We ran PBE+D3(BJ) on BiSb$_{3}$SeTe$_{5}$ (space group Cm, No. 8) (under biaxial strain of +1.2% in the (100) plane) and found that its longest Sb–neighbour distance in the first coordination sphere is 3.216 Å and its ε$_{⊥}$ (normal to the (100) plane) is -1.297 %. We ran PBEsol on Ag$_{3}$Sb (space group Pmmn, No. 59) and found that its longest Sb–neighbour distance in the first coordination sphere is 3.056 Å. We ran r²SCAN+D3(BJ) on Sb4SeTe5 (space group P1) (+3% biaxial strain in the (100) plane) and found that its longest Sb–neighbour distance in the first coordination sphere is 3.299 Å and its ε$_{⊥}$ (normal to the (100) plane) is -1.339 %. We ran PBEsol on Ga$_{5}$As$_{4}$Sb (space group Cm, No. 8) (+1.5% uniaxial strain parallel to [010]) and found that its longest Sb–neighbour distance in the first coordination sphere is 2.625 Å and its mean ε$_{trans}$ is -0.349 %. When AlInGa6Sb6As2 (space group Imm2) (-0.8% uniaxial strain along [010]) is calculated with r2SCAN, the longest Sb–neighbour distance in the first coordination sphere is 2.730 Å and the mean ε$_{trans}$ is 0.211 %. We ran PBEsol on InGaPSb (space group Pmm2) (-0.8% biaxial strain in the (010) plane) and found that its longest Sb–neighbour distance in the first coordination sphere is 2.749 Å and its ε$_{⊥}$ (normal to the (010) plane) is 0.523 %. We ran PBEsol on GaAl$_{2}$AsSb$_{2}$ (space group Imm2, No. 44) and found that its longest Sb–neighbour distance in the first coordination sphere is 2.671 Å. When BiSbSeTe$_{2}$ (space group Imm2, No. 44) (+2.25% uniaxial strain parallel to [100]) is calculated with PBE, the longest Sb–neighbour distance in the first coordination sphere is 3.338 Å and the mean ε$_{trans}$ is -1.049 %. We ran PBEsol on InGa$_{2}$As$_{2}$Sb (space group Imm2, No. 44) (under biaxial strain of -2% in the (001) plane) and found that its longest Sb–neighbour distance in the first coordination sphere is 2.753 Å and its ε$_{⊥}$ (normal to the (001) plane) is 1.915 %. We ran r2SCAN on NiAg$_{11}$Sn$_{3}$Sb (space group Pm, No. 6) (under biaxial strain of -3% in the (100) plane) and found that its longest Sb–neighbour distance in the first coordination sphere is 3.544 Å and its ε$_{⊥}$ (normal to the (100) plane) is 5.111 %. We ran PBE on SnGeSb$_{4}$Se$_{8}$ (space group Cm, No. 8) (+0.5% uniaxial strain parallel to [100]) and found that its longest Sb–neighbour distance in the first coordination sphere is 3.435 Å and its mean ε$_{trans}$ is -0.162 %. When InAlAsSb (space group Pmm2, No. 25) is calculated with PBE, the longest Sb–neighbour distance in the first coordination sphere is 2.815 Å.